{"formula": "Nb₂Hf₂CN₃", "sg": "P4/mmm", "xc": "GAM", "density of electronic states g(E) within roughly 0.4 eV on either side of the Fermi level [states/eV per atom]": 0.425}
{"formula": "AlTaTi₂C₂", "sg": "P3̄m1", "case": "phosphorus dopant on a carbon site (next to 3 Ta and 3 Ti), 1 out of 16", "xc": "DFT-PBEsol", "density of electronic states g(E) within roughly 0.4 eV on either side of the Fermi level [states/eV per atom]": 0.344}
{"formula": "Tl₉Pd₁₃", "sg": "P3̄m1", "case": "neutral palladium vacancy (site 4 of 4), periodic cell with 44 atoms", "xc": "DFT-PBEsol", "density of electronic states g(E) within roughly 0.4 eV on either side of the Fermi level [states/eV per atom]": 0.372}
{"formula": "Mo₃WP₆As₂", "sg": "Cm", "case": "oxygen dopant on a phosphorus site (site 2 of 6), 1 out of 18", "xc": "BEEF-vdW", "density of electronic states g(E) within roughly 0.4 eV on either side of the Fermi level [states/eV per atom]": 0.267}
{"formula": "Pd₃RhGe₄", "sg": "Pm", "xc": "DFT-r2SCAN", "density of electronic states g(E) within roughly 0.4 eV on either side of the Fermi level [states/eV per atom]": 0.270}
{"formula": "WRbCl₆", "sg": "R3̄m", "case": "manganese dopant on a tungsten site, 1 out of 4", "xc": "DFT-HSE06", "remark": "doubtful: the cells may be in different spin or electronic states, so their differences needn't come from the stated change", "density of electronic states g(E) within roughly 0.4 eV on either side of the Fermi level [states/eV per atom]": 0.116}
{"formula": "Zn₁₀Cu₂La", "sg": "P1̄", "case": "neutral copper vacancy, periodic cell with 26 atoms", "xc": "DFT-PBEsol", "density of electronic states g(E) within roughly 0.4 eV on either side of the Fermi level [states/eV per atom]": 0.370}
{"formula": "GaInS₂", "sg": "I4/mcm", "case": "neutral gallium vacancy, periodic cell with 32 atoms", "xc": "DFT-PBEsol", "density of electronic states g(E) within roughly 0.4 eV on either side of the Fermi level [states/eV per atom]": 0.324}